Computed values

Task: estimate the transition-state theory on rev-vdW-DF2 result for an isolated Bi atom adsorbed on the basal plane of single-layer 1T-ZrS2 (remark: the same calculation in r2SCAN+rVV10 missed its lab check on barriers; assumes that the spin changes freely along the path; the prefactor is assumed, and may be tenfold off).
Answer: surface-diffusion hop rate per path, lowest-barrier direction, 25 °C 4.8e+08 s⁻¹, surface-diffusion hop rate per path, lowest-barrier direction, 100 °C 4.1e+09 s⁻¹, surface-diffusion hop rate per path, lowest-barrier direction, 250 °C 5e+10 s⁻¹ and surface-diffusion hop rate per path, lowest-barrier direction, 400 °C 2.1e+11 s⁻¹